First-principles data

formula & system & theory & remark & result \\
\hline
clean (001) face of TiSi$_2$ in the C54 structure & surface Ti atom (bonded to 8 Si, and to N of the adsorbate; level with the adsorbate-free surface's top heavy atom; one of 2 alike) beside intact adsorbed benzotriazole, adsorbed at an areal density of 0.64/nm² & PBEsol ΔSCF on r2SCAN+rVV10 geometries & its lab check passed, but had no case like this; the thin slab distorts; the surface is metastable, as it has a lower form; its calibration, in a metal, may not carry over & Ti 2p3/2 core-level binding energy relative to E$_F$ (calibrated against one experimental peak) 453.91 eV \\
bare (110) face of tungsten & reaction AlMe3 → AlMe2* + Me* (AlMe3 = trimethylaluminium) at a full inhibitor layer of bis(dimethylamino)dimethylsilane (bound by SiMe2(NMe2)2 → SiC4H12N* + C2H6N*; 1.3 per nm²), less one molecule per cell,, A = 1.48 nm², P = 10 Pa & transition-state theory on rev-vdW-DF2//r2SCAN+rVV10 & not checked against measurements; from a constrained structure, not a true saddle; the product can fall back, so it assumes a further step that takes 1 s; with estimated vibrations & log10 of the net rate per site in s⁻¹ at 150 °C, ignoring competing reactions 2.5; log10 of the net rate per site in s⁻¹ at 250 °C, ignoring competing reactions 2.0; log10 of the net rate per site in s⁻¹ at 350 °C, ignoring competing reactions 1.5 \\
gaseous InMe2(NH3) & name: amminedimethylindium & ωB97M-V//ωB97X-D3(BJ) & not checked against measurements & ionisation energy (vertical) 6.02 eV; adiabatic ionization potential 5.03 eV; vertical electron affinity 0.30 eV; adiabatic electron affinity (optimised anion fragmented but still loosely held together) 0.91 eV; vertical photodetachment energy of the anion (loosely associated fragments) 1.68 eV \\
CH$_3$CH$_2$CH$_2$CH$_3$ on Ir(211) & - & RPBE//rev-vdW-DF2 & the same calculation in rev-vdW-DF2 missed its lab check & adsorption energy ΔE$_{ads}$ (exothermic negative) 0.25 eV; E$_f$ (vs. CH$_4$(g), H$_2$(g)) 2.63 eV \\
reaction Al(CH3CH(CH2)CH3)(acac)* → Al(acac)* + CH3CH(CH2)CH3* on Al-terminated RuAl(100) & acac: acetylacetonate & harmonic transition-state theory on r2SCAN+rVV10//rev-vdW-DF2 & the same calculation in rev-vdW-DF2 missed its lab check on barriers & log10 k$_{fwd}$ (s⁻¹) at 200 °C 0.5; log10 k$_{fwd}$ (s⁻¹) at 300 °C 2.6; log10 k$_{fwd}$ (s⁻¹) at 400 °C 4.1; log₁₀(k_−1/s⁻¹), reverse step, per site with θ = 1 for each reacting adsorbate, T = 300 °C 11.9 \\
unsupported 5-cation-layer HfO$_2$ (101) slab cleaved from the tetragonal P42/nmc phase & each surface loses 1 O per 45 Å² cell and gains 2 F per O lost, hkl referred to a 3.6 × 3.6 × 5.2 Å cell & r2SCAN+rVV10 & not checked against measurements; it may have no barrier to the lower form; only metastable & interlayer spacing between cation layers 1 and 2 (numbered from the surface, averaged over both faces) 2.929 Å; interlayer spacing between cation layers 2 and 3 (numbered from the surface, averaged over both faces) 2.938 Å \\
RhCl(CO)$_2$ on Rh(211) & - & RPBE//rev-vdW-DF2 & the same calculation in rev-vdW-DF2 missed its lab check on binding energies; some starts fell apart, so it may be short-lived & harmonic free energy of adsorption at 10 Pa and 200 °C -1.29 eV; harmonic free energy of adsorption at 10 Pa and 300 °C -1.02 eV; harmonic free energy of adsorption at 10 Pa and 400 °C -0.75 eV \\
Al(C2H5)F2 adsorbed on Al-terminated Al3Ti(110) & - & rev-vdW-DF2 & this method missed its lab check on binding energies & harmonic free energy of adsorption at 10 Pa and 200 °C -0.55 eV; harmonic free energy of adsorption at 10 Pa and 300 °C -0.27 eV; harmonic free energy of adsorption at 10 Pa and 400 °C 0.01 eV \\